First-principles data

Compound, Case, Method, ¹⁴N isotropic hyperfine coupling constant [MHz], Dipolar hyperfine coupling T of ¹⁴N (A∥ = A_iso + 2T) [MHz], C_Q(¹⁴N) [MHz], Local spin population from Voronoi analysis [electrons]
aluminium nitride, "gallium-zinc pair (Ga_{Al}–Zn_{Al}), charge 0, spin 1/2, about Cs symmetry, nucleus: N with 2 Al at 1.85 Å, 1 Ga at 1.95 Å and 1 Zn at 1.96 Å, 3.23 Å from the atom with the most spin", PBEsol on HSE06 geometries, 2.70, 4.26, 1.59, 0.085